Simulation summary

NH8In8PI10 (space group Pm, monoclinic) by DD-RSH-CAM with spin-orbit coupling -> calculated excess of the least direct gap over the band gap by DD-RSH-CAM 0.01 eV
Al3LiGeSb2 (space group Imm2, orthorhombic) by DD-RSH-CAM with spin-orbit coupling -> calculated excess of the least direct gap over the band gap by DD-RSH-CAM 0.55 eV
Li2MgSe2 (space group R3m) by DD-RSH-CAM with spin-orbit coupling -> calculated excess of the least direct gap over the band gap by DD-RSH-CAM 0.00 eV
ScTaO4 (space group I-4m2) by DD-RSH-CAM with spin-orbit coupling -> calculated excess of the least direct gap over the band gap by DD-RSH-CAM 0.27 eV
HfZr3O8 (space group P1) by DD-RSH-CAM with spin-orbit coupling -> calculated excess of the least direct gap over the band gap by DD-RSH-CAM 0.23 eV
lithium magnesium zinc arsenide (Li3Mg2ZnAs3) (space group Imm2, orthorhombic) by DD-RSH-CAM with spin-orbit coupling -> calculated excess of the least direct gap over the band gap by DD-RSH-CAM 0.34 eV
Na9Be3B11O24 (space group R3, rhombohedral) by DD-RSH-CAM -> calculated excess of the least direct gap over the band gap by DD-RSH-CAM 0.00 eV
magnesium boride (MgB4) (space group Pnma, orthorhombic) by DD-RSH-CAM -> calculated excess of the least direct gap over the band gap by DD-RSH-CAM 0.39 eV
C2H2B3N3 (space group R3m, rhombohedral) by DD-RSH-CAM -> calculated excess of the least direct gap over the band gap by DD-RSH-CAM 0.42 eV
BiAsO3 (space group P-1, triclinic) by DD-RSH-CAM with spin-orbit coupling -> calculated excess of the least direct gap over the band gap by DD-RSH-CAM 0.40 eV
gallium aluminum oxide (GaAlO3) (space group Cc, monoclinic) by DD-RSH-CAM with spin-orbit coupling -> calculated excess of the least direct gap over the band gap by DD-RSH-CAM 0.00 eV
CaMg(TeO3)2 (space group P21/c) by DD-RSH-CAM with spin-orbit coupling -> calculated excess of the least direct gap over the band gap by DD-RSH-CAM 0.12 eV
indium sulfide (InS) (space group Cmce, orthorhombic) by DD-RSH-CAM with spin-orbit coupling -> calculated excess of the least direct gap over the band gap by DD-RSH-CAM 0.80 eV
Tl3LaS3 (space group R-3) by DD-RSH-CAM with spin-orbit coupling -> calculated excess of the least direct gap over the band gap by DD-RSH-CAM 0.12 eV
CuAlTe2 (space group I-42d) by DD-RSH-CAM with spin-orbit coupling -> calculated excess of the least direct gap over the band gap by DD-RSH-CAM 0.05 eV
Rb2TeO3 (space group P-3, trigonal) by DD-RSH-CAM with spin-orbit coupling -> calculated excess of the least direct gap over the band gap by DD-RSH-CAM 0.16 eV
lanthanum indium sulfide (LaInS2) (space group R-3m, rhombohedral) by DD-RSH-CAM with spin-orbit coupling -> calculated excess of the least direct gap over the band gap by DD-RSH-CAM 0.58 eV
AlP3N6 (space group Ia-3, cubic) by DD-RSH-CAM -> calculated excess of the least direct gap over the band gap by DD-RSH-CAM 0.26 eV
TiMgAs2O6 (space group P3m1, trigonal) by DD-RSH-CAM with spin-orbit coupling -> calculated excess of the least direct gap over the band gap by DD-RSH-CAM 0.65 eV
beryllium aluminum sulfide (BeAl4S7) (space group Cc, monoclinic) by DD-RSH-CAM -> calculated excess of the least direct gap over the band gap by DD-RSH-CAM 0.06 eV
AlBO3 (space group C2/c, monoclinic) by DD-RSH-CAM -> calculated excess of the least direct gap over the band gap by DD-RSH-CAM 0.23 eV
lead zirconium titanium oxide (Pb2ZrTiO6) (space group Amm2, orthorhombic) by DD-RSH-CAM with spin-orbit coupling -> calculated excess of the least direct gap over the band gap by DD-RSH-CAM 0.11 eV
HgAsP (space group R3m, rhombohedral) by DD-RSH-CAM with spin-orbit coupling -> calculated excess of the least direct gap over the band gap by DD-RSH-CAM 0.65 eV
aluminum bromide (AlBr) (space group Cmcm, orthorhombic) by DD-RSH-CAM with spin-orbit coupling -> calculated excess of the least direct gap over the band gap by DD-RSH-CAM 0.09 eV